We ran r2SCAN+SOC on SnCu8Si [P4/m] and found that its energy relative to the composition-weighted average of Cu4Si and Cu4Sn in their I4/m forms is 5.563 meV per atom.